First-principles data

Formula & System & Method & Average in-plane Young's modulus of the sheet [N/m] \\
\hline
InS & 2D sheet & GGA-PBE & 25.75 \\
GeSSe & 2D sheet & GGA-PBE & 60.19 \\
PbCl2 & 2D sheet & PET-OMAD-S (machine-learned potential) & 14.09 \\
Sb2S3 & 2D sheet & GGA-PBE & 71.64 \\
NbMoTe4 & 2D sheet & MACE-MPA-0 (machine-learned potential) & 66.16 \\
Al2SeS & 2D sheet & MACE-MPA-0 (machine-learned potential) & 70.97 \\
TlGaSSe & sheet & GGA-PBE & 47.85 \\
MoSe2 & 2D sheet & RPBE & 97.13 \\
GeSb2Se2Te2 & sheet & PET-OMAD-S (machine-learned potential) & 59.74 \\
ZnHgBr4 & sheet & GGA-PBEsol & 20.17 \\
InBr & 2D sheet & PET-OMat-S (machine-learned potential) & 13.13 \\
ZrPtSe4 & 2D sheet & PET-OMat-S (machine-learned potential) & 43.47 \\
ZrO2 & 2D sheet & PET-MAD-S 1.6 (machine-learned potential) & 155.2 \\
GeSe & 2D sheet & GGA-PBE & 32.51 \\
InGaTe2 & 2D sheet & SevenNet-l3i5 (machine-learned potential) & 34.92 \\
ScSbSeTe2 & 2D sheet & PET-OMat-S (machine-learned potential) & 58.84 \\
PbI2 & sheet & GGA-PBE & 13.55 \\
WSe2 & sheet & GGA-PBE & 115.8 \\
CdCl2 & 2D sheet & GGA-PBEsol & 27.17 \\
MoO2 & 2D sheet & GGA-PBEsol & 217.9 \\
NbWTe4 & 2D sheet & MACE-MPA-0 (machine-learned potential) & 64.16 \\
GeSb2SeTe3 & 2D sheet & GGA-PBEsol & 92.52 \\
WTe2 & 2D sheet & RPBE & 81.05 \\
ZrS2 & 2D sheet & GFN1-xTB (tight binding) & 46.36 \\
WS2 & 2D sheet & r2SCAN+SOC & 148.0 \\
CuBr & 2D sheet & PET-MAD-S 1.6 (machine-learned potential) & 24.93 \\
PbSe & 2D sheet & GFN1-xTB (tight binding) & 67.82 \\
MoSSe & 2D sheet & revPBE & 109.1 \\
InSe & 2D sheet & LDA & 52.43 \\
InGaSe2 & sheet & r²SCAN & 62.80 \\
GeSb2Se4 & 2D sheet & GGA-PBEsol & 92.73 \\
CdF2 & 2D sheet & GGA-PBE & 37.63 \\